Calculated properties

We ran SOGGA on USn (R-3m) (+2.4% uniaxial strain along [0001]) (remark: without LO-TO splitting) and found that its highest zone-center phonon frequency is 142 cm⁻¹.
We ran PBEsol on YTaN2O (P4mm, No. 99) (remark: doubtful: it relaxed to a cell whose proportions differ from the given one's by over 8%) and found that its volume is 13.3 Å³ per atom.
When Ca8Ni3Pt (Pm, No. 6) (uniaxially strained by -0.8% along [001]) is calculated with r2SCAN, the density of states within about 0.4 eV of the Fermi level is 0.704 states/eV per atom, the energy relative to the unstrained cell is 0.269 meV/atom and the uniaxial stress, positive in tension is -0.325 GPa.
We ran rev-vdW-DF2 on CuAlTe2 (Pm) and found that its lattice constant a is 4.113 Å, its lattice constant b is 4.105 Å, its lattice constant c is 6.208 Å, its density is 5.479 g/cm³, its mean distance to the nearest neighbour is 2.658 Å and its β of the conventional cell is 91.03 °. Experiment gives CuAlTe2 (chalcopyrite, I-42d) a density of 5.47 g/cm³ (298 K).
We ran MACE-MPA-0 (machine-learned potential) on V4MnRu (P4/mmm, No. 123) and found that its volume is 13.0 Å³ per atom.
When BaGe4O9 (P321, No. 150) (+1.6% biaxial (11-20) strain at constant perpendicular cell length) is calculated with r2SCAN (remark: without LO-TO splitting), the highest zone-center phonon frequency is 892 cm⁻¹.
We ran AM05 on CdHgSSe (P3m1) and found that its lowest optical phonon at the zone centre (negative if imaginary) is 30.20 cm⁻¹.
When NiTlSe (C2/m, No. 12) is calculated with HISS, the computed band gap is 0.00 eV.
When HoPo (I4/mmm) (+3% biaxial strain in the (001) plane) is calculated with HSE06 (remark: doubtful: the cells may be in different spin or electronic states, so their differences needn't come from the stated change), the net magnetic moment is 0.00 μB per atom.
When Y2TaN3O (Immm, No. 71) (under 15 GPa) is calculated with r2SCAN+D3(BJ), the computed band gap is 0.38 eV.
We ran r2SCAN on LaRuSi2 (Cmcm, No. 63) (fixed LaFeSi2 cell) and found that its density of states within about 0.2 eV of the Fermi level is 0.468 states/eV per atom.
We ran SevenNet-l3i5 (machine-learned potential) on Sc5Co4Ga (P4/mmm, No. 123) and found that its elastic constant C44 is 22.25 GPa, its Poisson's ratio (Hill average) is 0.384, its longitudinal speed of sound in a polycrystal is 5.030 km/s, its transverse speed of sound in a polycrystal is 2.180 km/s and its elastic Debye temperature is 290.4 K.
We ran M06-HF on C18H12Br4 (P-1, No. 2) and found that its computed smallest direct gap is 6.739 eV.
When Fe6GaGe (P-6m2) (-1% biaxial strain in the (0001) plane) is calculated with r2SCAN, the lattice constant a is 5.118 Å, the lattice constant c is 4.246 Å, the density is 8.231 g/cm³, the mean distance to the nearest neighbour is 2.488 Å, the shortest distance from Ge to its first shell of neighbours is 2.560 Å and the longest distance from Ge to its first shell of neighbours is 2.618 Å.
When TaRu4Ge3 (I4/mmm, No. 139) is calculated with PET-OMat-S (machine-learned potential), the shear modulus (Hill average) is 56.97 GPa, the Young's modulus (Hill average) is 156.7 GPa, the elastic constant C11 is 277.0 GPa, the elastic constant C12 is 169.4 GPa, the elastic constant C13 is 172.9 GPa and the elastic constant C33 is 298.4 GPa.
When InGa3Al4N8 (P3m1) (+2.25% uniaxial strain along [0001]) is calculated with HSE06, the mean electron effective mass is 0.35 electron masses.
When 36H-SiC (+1% biaxial strain parallel to (0001)) is calculated with HISS, the computed smallest direct gap is 4.527 eV. In the lab, unstrained SiC (cubic, F-43m) shows a smallest direct gap of 6.0 eV (300 K).
We ran SOGGA on LaCe2Fe3Ge9 (Fmm2) (+1.5% biaxial strain in the (001) plane) and found that its density of states within about 0.4 eV of the Fermi level is 1.482 states/eV per atom.
We ran HSE06 on Li3PSe4 (I-42m, No. 121) and found that its formation energy is -0.87 eV per atom.
When BaCuO6I (P-31c, No. 163) is calculated with r2SCAN, the energy relative to the P312 order is -0.209 meV/atom.
When CsBiF4 (C2, No. 5) is calculated with HSE06 (remark: doubtful: it relaxed to a cell whose proportions differ from the given one's by over 8%), the computed smallest direct gap is 6.424 eV and the hole mass (harmonic mean over directions) is 3.122 m_e.
When ScPo (P6_3/mmc, No. 194) is calculated with PET-MAD-S 1.6 (machine-learned potential), the formation energy is -0.80 eV per atom.
When SmAg2Ge2 (I4/mmm, No. 139) is calculated with WC, the density of states within about 0.2 eV of the Fermi level is 3.274 states/eV per atom, the spin polarisation near the Fermi level is 91.52 % and the largest spin moment on one atom is 5.584 μB.
We ran r2SCAN on CrFeIr2 (Pmmm, No. 47) (+3% biaxial strain parallel to (001)) (remark: doubtful) and found that its orbital moment of the most magnetic element is 0.085 μB, its energy relative to the unstrained cell is 45.15 meV/atom and its mean in-plane stress, positive in tension is 14.14 GPa.
We ran PBEsol on tetragonal rutile SnO2 (+1.5% biaxial strain parallel to (100)) and found that its computed smallest direct gap is 0.773 eV. As measured, unstrained SnO2 (P42/mnm) has a band gap of 3.6 eV (bulk).
We ran PET-MAD-S 1.6 (machine-learned potential) on Al5As4Sb (Imm2) and found that its volume is 24.1 Å³ per atom.
We ran MACE-MPA-0 (machine-learned potential) on Sc4RhNi2Ga (R-3m) and found that its formation energy is -0.65 eV per atom.
We ran HSE06 on LaBiIn2O6 (P-6m2, No. 187) and found that its volume is 15.4 Å³ per atom.
When Pt2Zn4InSi (P-6m2, No. 187) is calculated with HSE06, the computed band gap is 0.00 eV.
We ran PBEsol+DMFT on Ba2NiCuAs2 (P-6m2, No. 187) and found that its largest lasting moment of a d shell in the paramagnet is 0.214 μB, its largest instantaneous moment of a d shell is 0.960 μB and its mass enhancement of the quasiparticles is 1.469.
When post-perovskite Al2O3 is calculated with GW (G0W0@r2SCAN), the computed band gap is 7.47 eV. Experiment gives Al2O3 (hR10, R-3c) a band gap of 8.7 eV (ceramic, >99% purity).
We ran r2SCAN-L on Fe4CoGa2 (R-3m, No. 166) (remark: doubtful: it includes the strain energy of another functional's geometry) and found that its formation energy is -0.11 eV per atom.